vanadium pentoxide (I4/m)
functional: r2SCAN
ΔHf: -2.44 eV atom⁻¹
expt.: V2O5 (Pmmn): formation enthalpy = -370.6 kcal/mol, or -2.296 eV/atom (298.15 K)

Ga2AlGe3As3O18 (P312)
functional: G0W0@r2SCAN
calculated G0W0 band gap: 4.81 eV

TlTi6O4N4 (P21/m)
functional: r2SCAN
bulk modulus B0: 120 GPa

Y4Al2C5 (P2/m)
functional: r2SCAN
ΔHf: -0.46 eV atom⁻¹

Cs2Sb2TeS3 (P-1), Sn_Sb
functional: the study of a defect (r2SCAN+rVV10, against HSE06's band edges, with one trapped carrier's self-interaction removed)
dopant E_form (mid-gap Fermi level): 0.52 eV

Ag3Sb (P63/mmc)
functional: PBEsol
calculated band-gap energy: 0.00 eV
expt.: Ag3Sb (phase not stated): band gap = 0 eV (metallic, no gap)

Mg8Ni15RuIn8 (F-43m)
functional: r2SCAN
density ρ: 7.54 g/cc
energy relative to the most stable decomposition products: 26 meV atom⁻¹
cohesive energy Ec: 3.57 eV atom⁻¹
total density of states (TDOS) at EF: 0.52 per eV per atom

AuGeTeO6 (C2)
functional: r2SCAN
ΔHf: -0.97 eV atom⁻¹

K2(NO2)(NO3) (P-1)
functional: r2SCAN
ΔHf: -1.02 eV atom⁻¹

NbNiB (170) (Cmcm), non-spin-polarized
functional: r2SCAN
WF: 4.50 eV

Ca7Bi2TeI6 (P-31m)
functional: HSE06
ΔHf: -1.56 eV atom⁻¹

CoOsSiP7 (010) (Pc), non-spin-polarized
functional: r2SCAN
WF: 5.20 eV